Formula, System, Theory, Remark, Transition level above valence band of amorphous Al2O3 (+1/0) [eV]
Si on Al's site near the interface of amorphous Al2O3 on amorphous SiO2, "0.1 Å into the amorphous Al2O3 from interface 2, at a site bonded to 4 O", r2SCAN, one site in one model; one charge is only metastable; the glass itself may hold the carrier; the same calculation in HSE06 missed its lab check, 4.66